1. Re4Ir5B in P-6m2: DFT (r2SCAN) bulk modulus B 388 GPa